Simulation summary

## Ba2UCoO6 (Fm-3m, #225)
PBEsol+U results
maximum site-projected spin moment: 2.501 μ_B

## CuSbS2(110) (C2/c, #15), 14.7 Å thick layer
PBEsol results
VBM depth below vacuum: 4.65 eV
experiment: CuSbS2 (Pnma): ionisation energy 4.98 eV (thermally treated, after in vacuo surface cleaning, residual Na and oxide, XPS)

## Na(111) (Im-3m, #229), 19.3 Å thick layer
HSE06 results
remark: doubtful
DOS within ~0.2 eV of EF: 0.522 states/eV per atom

## Ba3Cu2O5(010) (Immm, #71), 6.1 Å thick layer
HSE06 results
calculated smallest direct gap: 1.186 eV

## Nb8V2Mo(110) (C2/m, #12), 8.7 Å thick layer
HSE06 results
DOS within ~0.2 eV of EF: 0.888 states/eV per atom

## Pb6Te3SeBr4 (P1)
optPBE-vdW results
calculated electronic band gap: 1.18 eV

## TiPtPd (Pnma, #62), Zr_{Ti}, 1-in-8 replacement
r2SCAN results
DOS within ~0.4 eV of EF: 0.586 states/eV per atom

## Sr2CaBN3(110) (P4/mmm, #123), 7.8 Å thick layer
HSE06 results
mean NN distance: 1.933 Å
z_max − z_min of the slab's atomic positions: 5.409 Å
minimum interatomic distance: 1.346 Å

## orthorhombic perovskite KMnF3 (Pnma, #62), O_{F} (3-fold site), 4.17% O doping
r²SCAN+rVV10 results
remark: not the ground state
total magnetization of the cell: 39 μ_B
maximum site-projected spin moment: 4.390 μ_B

## rock-salt NbC (Fm-3m), W substituting for Nb, 1 in 16
PBEsol results
remark: doubtful
substitutional energy: 1.42 eV

## LiMnPO4 (Cmcm, #63)
HSE06 results
remark: not the ground state
calculated largest energy gap near the Fermi level: 4.621 eV
calculated energy separation between the highest filled and lowest empty states: 4.621 eV
maximum site-projected spin moment: 4.434 μ_B
experiment: LiMnPO4 (olivine, Pnma): ordered moment 5.2 μB (for Mn, neutron diffraction)

## BaScIrO6 (P312), neutral Ba interstitial, 27-atom cell
LDA results
DOS within ~0.4 eV of EF: 0.508 states/eV per atom
spin polarization P close to the Fermi level: 19.97 %
total magnetization of the cell: 7.125 μ_B
maximum site-projected spin moment: 1.129 μ_B